trigonal NaTlUCl6 (P-31c, No. 163) was studied in DFT-HSE06, where its max. abs. magnetic moment per U atom (within atomic spheres) equals 1.88 Bohr magnetons.

Ca2ZnGa (P4/mmm) was studied in DFT-r2SCAN, where its Ca-3d N(E_F) per eV per Ca atom equals 0.34, its Zn-3d N(E_F) per eV per Zn atom equals 0.006, its Ga-4s N(E_F) per eV per Ga atom equals 0.023 and its Ga-4p N(E_F) per eV per Ga atom equals 0.66.